Computed values

indium phosphide InP, (110) surface plane, 4.2 Å thick film by PBE+D3(BJ) (remark: doubtful: it includes the strain energy of another functional's geometry) => E_surf 0.7 J/m^2; vs experiment: surface energy 0.86 J/m² ((110) face, fracture surface energy)
orthorhombic TiNiGeSi (Pmn21, no. 31), (100) surface plane, 3.9 Å thick film by BLYP (remark: doubtful: it includes the strain energy of another functional's geometry) => E_surf 0.7 J/m^2